Simulation summary

Compound, Symmetry, Functional, Θ_D (elastic) [K]
BeCd2SSe2, Imm2, DFT (PBE), 250.2
MgSn3Ge2Si2N8, P1, SevenNet-0 (machine-learned potential), 406.4
Ni-Ag-Al compound Ni3AgAl6, P-3m1, MACE-MPA-0 (machine-learned potential), 504.5
Si2SnGe, P-4m2, DFT (PBEsol), 372.2
Co-Ag-Pd compound Co4AgPd3, R-3m, MACE-MPA-0 (machine-learned potential), 369.6
In2ScGa3N6, Cm, MACE-MPA-0 (machine-learned potential), 446.5
Cu3Ni, Pm-3m, EAM (force field), 370.8
AlInGa2Zn2O8, C2/m, MACE-MPA-0+D3(BJ) (machine-learned potential), 532.1
lithium copper chloride Li3Cu2Cl5, C2/m, MACE-MPA-0 (machine-learned potential), 225.5
ZrPbGeSiO8, I-4, MACE-MPA-0+D3(BJ) (machine-learned potential), 481.6
GdY2Fe9, R3m, SevenNet-l3i5 (machine-learned potential), 267.6
In5NP3As, Imm2, PET-OMat-S (machine-learned potential), 286.7
Ag2CuAl2, Immm, DFT (PBE), 312.4
Pb6SeSTe4, Cmmm, DFT (PBEsol), 190.3
Hg3Zn3Se3Te2S, P31m, PBE+D3(BJ), 173.1
Sc2Al2SiO8, C2/m, SevenNet-0 (machine-learned potential), 648.0
Ti8CN3, Cmmm, DFT (PBEsol), 736.4
AgP2BiSe6, P21, PET-OMat-S (machine-learned potential), 124.8
KNa3H4, Pm-3m, PBEsol+D3, 431.6
Te5Se, P2, DFT (PBE), 150.3
CuAu-ordered InGaP2, P-4m2, PET-MAD-S 1.6+D3(BJ) (machine-learned potential), 346.2
indium aluminum gallium oxide InAl2GaO6, R3, MACE-MPA-0 (machine-learned potential), 647.8
Ga2PAs, Pmn21, DFT (PBEsol), 374.6
Co3Ag3Cu3InPd2, P3m1, MACE-MPA-0 (machine-learned potential), 251.3
CdSnSb2, P3m1, optB88-vdW, 142.8
yttrium scandium indium nitride YSc2InN4, I-4m2, DFT (PBEsol), 660.1
K4I2BrCl, I4/mmm, PET-OMat-S (machine-learned potential), 143.3
SiGe3, P-4m2, DFT (r2SCAN), 420.2
Cs6OBrCl3, R-3c, DFT (PBEsol), 124.8
magnesium cadmium mercury sulfide Mg2CdHg2S5, I-4m2, DFT (LDA), 215.7
In3Sb2P, I-4m2, PET-OMat-S (machine-learned potential), 213.9
MgHg3S3O, P3m1, MACE-MPA-0 (machine-learned potential), 164.0